| Compound | Symmetry | Case | Functional | Remark | Result |
|---|---|---|---|---|---|
| Hf3TaS3Se5 | Pm | sheet, 1 layer | DFT-LDA | - | near-Fermi-level density of states (DOS, window half-width ≈ 0.2 eV) 0.297 states/eV per atom |
| monoclinic As1 Ca12 N4 P3 | #6 | - | PET-MAD-S 1.6 (machine-learned potential) | - | mean atomic volume 21 A^3/atom |
| monoclinic C6 Nb1 Ta2 Ti3 | #12 | (100) face, 14.0 Å film | DFT (PBE) | - | electron work function 3.9 eV |
| trigonal O9 Ru1 Sr3 Ti1 Zr1 | #156 | - | DFT (PBE) | doubtful: it includes the strain energy of another functional's geometry | heat of formation -2.7 eV atom⁻¹ |